DFT results

Within rev-vdW-DF2, the reaction Al(CH3CH(CH2)CH3)3Cl* → Al(CH3CH(CH2)CH3)2Cl* + CH3CH(CH2)CH3* on Al/Ni-terminated NiAl(110) (remark: this method puts whole depositions too far uphill) is found to have a reaction energy (each species adsorbed separately) of -0.55 eV.

Within HSE06 on r2SCAN geometries, an O atom (bonded to 4 Zn; 2.80 Å from the defect) at interstitial H (charge +1; as a hydroxyl; nearest metals Zn at 2.5 Å, Zn at 2.5 Å, Zn at 2.5 Å, Zn at 2.9 Å and Ga at 2.9 Å) in a-GaZnO (Ga:Zn = 1:2) (remark: such values missed their lab check; a learned potential made the glass) is found to have a quadrupole coupling C_Q of ¹⁷O of -2.52 MHz.

An O atom (bonded to 4 In at 2.15 to 2.35 Å) (the higher in coupling of 2 such) in amorphous In2O3 (defect-free, quenched sample 1) was studied in HSE06 on r2SCAN geometries (remark: such values missed their lab check; a learned potential made the glass), where its quadrupole coupling C_Q of ¹⁷O equals 3.85 MHz.

thermal ALD of Ru on Ru(0001) from Ru(CH2CHCHCH2)(CO)3, then N2O (doses: 10 Pa for 2 s then 100 Pa for 10 s, with 5 s purges) was studied in a mean-field microkinetic model on optB88-vdW//rev-vdW-DF2 (worse than guessing on published processes) (remark: this model missed its lab check; the precursor already loosens a ligand as it lands; the model has no sink for the precursor's carbon, so any that stays limits growth; self-limited growth), where its net Ru growth per cycle (400 °C) equals 4.4 atoms/nm².